With (RPA+rSE)@PBEsol//r2SCAN+rVV10, we obtain for the reaction O(surface) + 2 HF(g) → 2 F(surface) + H2O(g) on F-containing a-HfO2 after O → 2 F exchange at 0.8 O/nm² (rearranged structure) (1.20 nm² cell) (remark: not checked against measurements; one patch of a glass that a learned potential made; rSE may overbind here) a ΔEr averaged over coverage from 0 to this value of -1.77 eV. Calculations on the reaction H(surface) + 1/2 Br2(g) → Br(surface) + 1/2 H2(g) on Si(110), H-capped at every top Si atom, with Br in place of 9.6 H per nm² (1.25 nm² cell) with rev-vdW-DF2//r2SCAN+rVV10 (remark: r2SCAN+rVV10 missed its lab check on metals; a rebuilt layer, which a real surface needn't reach) yield a ΔEr averaged over coverage from 0 to this value of -1.07 eV. With RPBE//r2SCAN+rVV10, we obtain for the reaction HBr(g) → Br(surface) + 1/2 H2(g) on Br-covered Al(110) at a coverage of 4.4 Br atoms/nm², starting from the clean surface (0.90 nm² cell) (remark: r2SCAN+rVV10 missed its lab check) a ΔEr averaged over coverage from 0 to this value of -1.22 eV.